{"formula": "monoclinic CCuNO", "sg": "P2_1/m", "case": "(001) biaxial strain, ε = -0.75%", "xc": "evGW@r2SCAN", "computed band-gap energy [eV]": 5.4}